Computed values

Formula, Space group, Case, Theory, Remark, Result
gadolinium oxybromide, P4/nmm, 600 K, r2SCAN+rVV10, -, "single-grain lattice thermal conductivity κ_l (a axis, 100 nm grain) 4.0 W/m·K; b-axis κ_ph within one 100 nm crystallite 4.0 W/m·K; lattice thermal conductivity along the c axis within a single 100 nm grain 0.56 W/m·K"
Sr2CrTaO6, I4/m, -, r2SCAN+U, without LO-TO splitting, top zone-centre optical mode 854 1/cm